First-principles data

1. Ga3Al4As7 [R3m], R3m order with 14% unlike pairs: PBE energy difference ΔE with respect to the R3m arrangement having 29% dissimilar-atom pairs -0.728 meV/atom